First-principles data

LAK predicts that monoclinic La$_{2}$AlPtGe$_{2}$ in #7 (remark: doubtful: it includes the strain energy of another functional's geometry) has an energy of mixing from LaAlGe and LaPtGe in the I41md structure of 21.05 meV/atom.